Q: What does transition-state theory on r2SCAN+rVV10 (no better than guessing on published processes) give for the initial uptake of RuO4 after the inhibitor (dimethylamino)trimethylsilane (100 Pa; a full layer wherever it stays) on Cu(111) (bare) versus SiOCH, represented by methylated amorphous SiO2 with 2.8 Si–CH3 and 1.4 OH per nm² (precursor gas at 10 Pa) (remark: this method missed its lab check on sticking probabilities; first steps on ideal surfaces, not a film's selectivity; one patch of a glass that a learned potential made; the slab may have a lower form; this approach missed its lab check on selectivity; uptake on Cu(111) may be too high; uptake on SiOCH is rough)?
A: The orders of magnitude by which uptake on Cu(111) is faster than on SiOCH at 150 °C is 12.6, the orders of magnitude by which uptake on Cu(111) is faster than on SiOCH at 250 °C is 11.0 and the orders of magnitude by which uptake on Cu(111) is faster than on SiOCH at 350 °C is 10.7.